Simulation summary

Crystal	Symmetry	Theory	Result
Ba<sub>2</sub>MnZn<sub>2</sub>P<sub>2</sub>O<sub>2</sub>	I4/mmm, #139	HSE06 hybrid DFT	net magnetic moment μ 0.55 Bohr magnetons per atom
SnHfTa<sub>2</sub>S<sub>8</sub>	P2/m, #10	HSE06+D3(BJ)	formation enthalpy -1.18 eV per atom